We ran HSE06 on a substitutional Zr impurity at the Sc site in GaPtSc (No. 62) (sublattice concentration 1/8) and found that its substitutional energy is 0.37 eV.
When Zn substituting for Cu in AgCuInGaSe4 (I-4) (1 in 4) is calculated with SG4, the substitutional energy is 0.08 eV.
We ran N12 on Hg substituting for Al in TiNb2Ru4Al (R-3m) (1 in 4) and found that its substitutional energy is 2.42 eV.
When a substitutional As impurity at the S site (next to 1 Ag, 2 Y and 1 Zr) in AgS4YZr (No. 74) (sublattice concentration 1/16) is calculated with HSE06 (remark: doubtful: it includes the strain energy of another functional's geometry), the substitutional energy is 3.15 eV.
When a substitutional Ti impurity at the In site in Al4As6BIn (No. 156) (sublattice concentration 1/4) is calculated with MACE-MPA-0 (machine-learned potential), the substitutional energy is -0.31 eV.
When Zn substituting for Al in LiAlTe2 (I-42d) (1 in 10) is calculated with vdW-DF-cx (remark: doubtful: it includes the strain energy of another functional's geometry), the substitutional energy is 1.53 eV.
When a substitutional Cu impurity at the Ti site in NiAs-type SeTi (sublattice concentration 1/18) is calculated with r2SCAN+rVV10, the substitutional energy is 1.98 eV.
When B substituting for Ga (site 2 of 4) in InGa4AlP6 (Pmm2) (1 in 8) is calculated with HSE06 (remark: doubtful: it includes the strain energy of another functional's geometry), the substitutional energy is 1.40 eV.
We ran PBEsol on Te substituting for Se in MgZn3Se4 (P-43m) (1 in 16) and found that its substitutional energy is 0.72 eV.
We ran LDA on Cd substituting for Sc in MgScNiCu (F-43m) (1 in 8) (remark: doubtful: it includes the strain energy of another functional's geometry) and found that its substitutional energy is 0.96 eV.
We ran r2SCAN on a substitutional Ti impurity at the Si site in fluorite-type CoSi2 (sublattice concentration 1/16) and found that its substitutional energy is -0.12 eV.
When a substitutional Si impurity at the As site in AsS2Sc4 (No. 11) (sublattice concentration 1/4) is calculated with SevenNet-0 (machine-learned potential), the substitutional energy is 0.19 eV.
We ran HSE06 on a substitutional P impurity at the Sb site in AlAs5Ga5Sb (No. 8) (sublattice concentration 1/4) (remark: doubtful: it includes the strain energy of another functional's geometry) and found that its substitutional energy is -0.69 eV.
When a substitutional Cd impurity at the Pd site (site 1 of 2) in α-NbPd3 (sublattice concentration 1/27) is calculated with HSE06, the substitutional energy is 0.94 eV.
When a substitutional Ta impurity at the Nb site (site 3 of 5) in Nb14SnV (No. 123) (sublattice concentration 1/28) is calculated with r2SCAN+SOC, the substitutional energy is 0.06 eV.
We ran r2SCAN on a substitutional Ta impurity at the Zr site in Ba2O6TiZr (No. 99) (sublattice concentration 1/4) and found that its substitutional energy is 1.88 eV.